Calculated properties

At the RPBE level, Sr2HfSnO6 [Fm-3m] (remark: doubtful: it includes the strain energy of another functional's geometry) shows an E_f of -2.61 eV per atom.
According to PBE, In4SbAs3 [P3m1] ((0001) biaxial strain, ε = +1.6%) has an energy relative to the unstrained structure of 4.502 meV per atom and a mean biaxial stress (tension positive) of 1.400 GPa.
According to PBE, HfGeO4 [P-4m2] (remark: doubtful: the cell is unstable against strain in DFT) has an elastic tensor component C11 of 238.8 GPa, an elastic tensor component C12 of 259.6 GPa, an elastic tensor component C13 of 72.84 GPa, an elastic tensor component C33 of 179.1 GPa and an elastic tensor component C44 of -657.1 GPa.
At the LDA level, indium gallium aluminum sulfide (In2GaAlS6) [R3] shows a m_e* of 0.08 m₀.
According to WC, TlF [Fm-3m] has a theoretical band-gap energy of 2.14 eV.
At the LDA level, MnNiP [P-62m] (+1.6% biaxial strain in the (10-10) plane) shows a net magnetization of 0.79 μB/atom.
At the PBE level, Ga4N3As [Pmm2] (shear strain of +1.5% between the [010] and [100] directions) shows an average distance from each atom to its closest neighbor of 2.052 Å, a minimum first-shell coordination distance d_min of N of 1.977 Å and a maximum distance from N to its first-shell neighbors of 2.055 Å.
At the PBEsol level, tungsten oxide (WO3) [P4/nmm] (biaxially strained by -3% in the (001) plane, cell otherwise fixed) (remark: doubtful) shows a m_e* of 0.24 m₀. In experiments on unstrained WO3 (P21/c), the electron mass is 0.9 m_e (298 K, approximate value).
According to PBEsol, BaFCl [P4/nmm] has an ε_s of 8.9.
According to PBE, strontium manganese silicide (SrMnSi2) [I4/mmm] (at 2 GPa) has a volume change of -3.249 %.
According to PET-OMat-S (machine-learned potential), zirconium vanadium oxide (ZrV3O8) [C2/m] (uniaxial strain ∥ [010]: -2%) has a cell volume per atom of 10.9 Å^3/atom.
According to MACE-MPA-0 (machine-learned potential), rock salt TiN has a bulk modulus K of 242 GPa. Experiment gives it a bulk modulus of 292 GPa.
At the PBE level, hafnium vanadium tungsten nitride (HfVWN3) [P3m1] (at 4.5 GPa) (remark: doubtful: the cell's symmetry or starting geometry may have kept it from a lower structure) shows a cell parameter a of 3.040 Å, a unit cell dimension c of 7.576 Å, a ρ of 12.47 g/cm3, an average distance from each atom to its closest neighbor of 2.138 Å and an average of the 6 shortest interatomic distances from the W site of 2.178 Å.
According to GFN1-xTB (tight binding), In6N5P [P3m1] has an elastic tensor component C44 of 18.61 GPa, a Poisson's ratio (Hill) of 0.348, an empirical-model Hv of 3.607 GPa, a longitudinal wave velocity of the polycrystalline aggregate of 4.197 km/s, a transverse acoustic velocity v_T in polycrystalline form of 2.026 km/s and a θ_D from elastic constants of 255.1 K.
According to PBE, hafnium chromium nitride (HfCrN2) [P-3m1] has a theoretical band-gap energy of 0.00 eV.
At the PBEsol level, ScAlTe2H2 [Pmm2] (at 12 GPa) shows a maximum distance from H to its first-shell neighbors of 1.929 Å and a volume change of -15.37 %.
At the r²SCAN+rVV10 level, 1T-TaS2 [P-3m1] shows a lowest zone-center optical phonon frequency (negative if imaginary) of 223.8 1/cm.
According to PBE0@PBE, magnesium cadmium zinc oxide (Mg2Cd3Zn3O8) [P3m1] (uniaxial strain ∥ [0001]: +1.2%) has a theoretical band-gap energy of 2.38 eV.
At the PBEsol level, yttrium aluminum nitride (YAl2N3) [P3m1] shows a lowest zone-center optical phonon frequency (negative if imaginary) of 76.48 1/cm.
According to PET-OMat-S (machine-learned potential), Ni3Cu3Sn2 intermetallic [R-3m] has an E_f of -0.06 eV per atom.
At the r²SCAN+D3(BJ) level, AuSe2NbO7 [Cmcm] shows a ρ of 6.084 g/cm3, an average distance from each atom to its closest neighbor of 1.818 Å, a cell parameter a of 10.40 Å, a unit-cell parameter b of 8.062 Å, a unit cell dimension c of 7.289 Å and an average of the 4 shortest interatomic distances from the Au site of 2.400 Å.
At the PBEsol level, lithium scandium selenide (LiScSe2) [Imma] (remark: doubtful) shows an ε_s of 27.0.
At the rev-vdW-DF2 level, bismuth cobalt nickel oxide (Bi2CoNiO6) [P4mm] (uniaxial strain ∥ [001]: -2%) shows a near-Fermi-level density of states (DOS, window half-width ≈ 0.2 eV) of 0.471 states/eV per atom, a spin polarization P close to the Fermi level of -39.92 %, a maximum local spin moment of 0.753 Bohr magnetons, an energy relative to the unstrained structure of 1.385 meV per atom and a longitudinal stress in uniaxial tension (+) or compression (−) of -1.726 GPa.
At the PBE level, barium ruthenium oxide (BaRuO3) [Imma] (fixed SrRuO3 cell) shows an average distance from each atom to its closest neighbor of 2.138 Å and an average of the 5 shortest interatomic distances from the Ba site of 2.791 Å.